First-principles data

HfNiSi (F-43m), +2.25% uniaxial strain along [001], other dimensions held | optB86b-vdW (remark: without LO-TO splitting) | maximum zone-center phonon frequency (no LO-TO splitting): 300 cm⁻¹
PtRu3GeSi3 (No. 6) | r²SCAN+rVV10 | E_form: -0.56 eV atom⁻¹